Calculated properties

Calculations on cleavage along the (310) plane of carbon (#227) (cleaved through an atomic plane, its atoms divided between the two surfaces) with DFT-r2SCAN (remark: this cut was chosen for its relaxed work, and a flat one may break fewer bonds; on a k-mesh that may miss the band edges) yield a theoretical E_g in the large-separation limit of rigid cleavage of 0.39 eV.
With r²SCAN+rVV10, we obtain for the reaction GeH3CH3(g) → GeH2CH3* + H* (dissociative adsorption) at the two atoms of one dimer (bare Ge and bare Ge) on otherwise H-covered Ge(001)-2×1 (2.56 nm² cell) a TS distance between the two Ge atoms that become bonded of 2.95 Å, a transition-state interatomic distance of the H–Ge bond made in the reaction of 1.65 Å, a TS bond length of the Ge–H bond that is cleaved of 1.87 Å and a lower bound on the imaginary vibrational wavenumber of the transition state of 245 cm^-1.
Calculations on Sr-substituted polar orthorhombic Hf0.75Zr0.25O2 with Sr on 6.25% of cation sites and 3.12% of the O sites vacant to compensate it (0 GPa, one Hf23Zr7Sr2O62 quasirandom supercell, lowest of the unconstrained ferroelectric switching paths found, 32 formula units) with DFT-r2SCAN (remark: not checked against measurements) yield a polarization reversal barrier of 27.1 meV per formula unit.
Calculations on diffusion of the interstitial N along the coincidence interface of Al3Sc(111) with O-terminated α-quartz SiO2(0001) (commensurate 3:4 interface supercell, rotated 30°, SiO2 strained 1.7%/1.7%) with DFT-r2SCAN (remark: this method missed its lab check; an idealized interface; a lower structure may exist) yield a diffusion barrier along [10-1] of 1.68 eV, a diffusion barrier along [-12-1] of 1.68 eV, an excess migration barrier over bulk for the easiest direction of 0.61 eV and a migration barrier in the easiest direction minus the bulk's, plus the segregation energy of -1.24 eV.
With DFT-r2SCAN, we obtain for an O atom (bonded to 1 Ga and 2 Zn; to 2 Ga and 2 Zn without the defect; 2.33 Å from the defect) at an O vacancy holding one H (charge -1; as H on metal; the missing O was bonded to 1 Ga and 3 Zn; nearest metals Ga at 1.6 Å, Zn at 1.7 Å, Zn at 2.1 Å, Zn at 2.2 Å and Zn at 3.0 Å) in amorphous Ga-Zn-O with Ga:Zn = 1:5 (remark: such values missed their lab check; a learned potential made the glass; it may ionize in a larger cell; metals trap two of the electrons, and in HSE06 such forms are almost never as stable as charge +1) a ¹⁷O quadrupole coupling C_Q (eQV_zz/h) of 3.10 MHz and an electric-field-gradient (EFG) asymmetry η of 0.86.
With DFT-HSE06, we obtain for substitutional W on the Al site in alpha-aluminium oxide (total magnetic moment 2 μB for q = +1 and 3 μB for q = 0) (remark: a lower state was found; such values missed their lab check) a relaxation energy in charge state +1, from the equilibrium geometry of charge state 0 of 1.10 eV, a Huang–Rhys factor in charge state +1, starting from the geometry of charge state 0 of 12, an effective harmonic phonon energy of the q = +1 potential energy curve in the +1/0 configuration coordinate diagram of 84 meV, a relaxation energy in charge state 0, from the equilibrium geometry of charge state +1 of 1.11 eV, a Huang–Rhys factor in charge state 0, starting from the geometry of charge state +1 of 12 and an effective harmonic phonon energy of the q = 0 potential energy curve in the +1/0 configuration coordinate diagram of 83 meV.
With rev-vdW-DF2, we obtain for the reaction WO2Cl2* → WO2Cl* + Cl* on Si-terminated tetragonal WSi2(112) precovered with 7.2 H per nm² (1.24 nm² cell) (remark: this method missed its lab check on clean surfaces' barriers; the layer rearranges into a higher form than its reference, and a lower one may exist; the saddle has no imaginary mode on a rigid slab) a barrier height from the adsorbed reactant to the transition state of 0.76 eV.
With TASK on r²SCAN geometries, we obtain for AlP (F-43m) with Se on 6.25% of the P sites (1.5×10²¹ cm⁻³) (periodic array of neutral dopants, at the undoped r2SCAN lattice, no spin-orbit coupling) (remark: the same calculation in HSE06 missed its lab check) an electron effective mass from the plasma frequency (undoped host, rigid bands, same n) of 0.439 m₀ and an unscreened plasmon energy of the undoped host at matched electron density in the rigid-band approximation (RBA) of 2.19 eV.
Calculations on a bilayer of GaSe-type GaInS2 (S-Ga-In-S from the bottom) on HfSe2 in AbC BccB stacking (anion positions in capital letters, lowest plane first, strained to remove the lattice mismatch) with HSE06-D3(BJ) on r²SCAN+rVV10 geometries (remark: not checked against measurements) yield a potential step (top vacuum minus bottom vacuum) of -427.5 mV.
With PBEsol ΔSCF on r²SCAN+rVV10 geometries, we obtain for a Zr atom (bonded to 4 N, and to 2 Ru of the surface) of intact adsorbed Zr(NEtMe)4 on clean Ru(0001) (adsorption density 0.63 nm⁻²) (remark: not checked against measurements; less sure for a transition metal in a compound) a core-level Zr 3d5/2 binding-energy shift (relative to Zr bonded to 4 N in gaseous Zr(NEtMe)4, after adding the adsorbate-free surface's work function) of 0.07 eV.
Calculations on He bound to the Al vacancy in titanium aluminide (#123) (He adjacent to 5 Ti and 7 Al, one Ti_Al antisite formed by Ti vacating its own site) with DFT-r2SCAN (remark: run without spin, though r2SCAN would give the crystal moments; rough, from a coarse k-mesh) yield a V_rel of 2.8 Å³.
Calculations on a defect pair of substitutional La on the Zr site and substitutional Si on the Zr site in monoclinic zirconium oxide (charge 0, spin 1/2, about C1 symmetry, nucleus: La with 8 O at 2.22 to 2.94 Å, part of the defect, 4.59 Å from the atom with the most spin) with PBEsol on HSE06 geometries (remark: a lower, rearranged state exists; the isotropic part lacks core polarization) yield a ¹³⁹La Fermi contact hyperfine coupling of 15.1 MHz and an anisotropic ¹³⁹La hyperfine coupling constant b (A∥ = a + 2b) of 12.7 MHz.
With r²SCAN ΔSCF on r²SCAN+rVV10 geometries, we obtain for a C atom (bonded to H, C and 2 Co) of intact adsorbed dicobalt hexacarbonyl tert-butylacetylene on hydroxylated (-111) surface of monoclinic HfO2 with 2.3 terminal and 2.3 bridging OH groups per nm² (adsorption density 0.76 nm⁻²) (remark: not checked against measurements) an initial-state part of the C 1s shift (relative to C bonded to H, C and 2 Co in gaseous CCTBA) of 0.69 eV.
Calculations on loss of a C atom from CCHCHCHC* to the Rh(100) surface, leaving CHCHCHC* + C* with RPBE//rev-vdW-DF2 yield a barrier height from the adsorbed reactant to the transition state of 1.15 eV.
With DFT-r2SCAN, we obtain for a defect pair of substitutional F on the S site and interstitial H in 2H-molybdenum(IV) sulfide (#194) (2H polytype, at the measured lattice, charge -1, Cs symmetry, atom: the defect's F, with 1 H and 1 Mo as neighbours) a maximum eigenvalue of the atom's 3×3 on-site Hessian block (all other atoms frozen) of 10.6 eV/Å², an on-site force constant along the intermediate principal axis (all other atoms fixed) of 5.33 eV/Å² and an on-site force constant along the softest direction (all other atoms fixed) of 2.31 eV/Å².
Calculations on the P21/c monoclinic phase of Hf0.5Zr0.5O2 with Eu dopants at 6.25% of cation sites and charge-neutralizing O vacancies at 1.56% of sites (cell and ions relaxed to zero stress, single Hf15Zr15Eu2O63 SQS cell) with DFT-r2SCAN (remark: not checked against measurements) yield an energy relative to the polar orthorhombic Pca2_1 phase of -39.7 meV per formula unit.